formula, symmetry, method, result
Li4Br3F, Pmn21, r2SCAN shifted to the HSE06 gap, index of refraction along a at a wavelength of 589 nm 1.67; b-axis refractive index at 589 nm 1.68; index of refraction along c at a wavelength of 589 nm 1.69
tetragonal VMnMg14O16, P4/mmm, r2SCAN+U, electron density-of-states effective mass 0.37 m₀; effective density of states in the conduction band at 300 K 5.6e+18 cm⁻³; separation between the lowest conduction band and the next one of the same spin 1.05 eV; hole DOS effective mass 29 m₀; N_V (300 K) 3.9e+21 cm⁻³; splitting between the top valence band and the next same-spin band 0.00 eV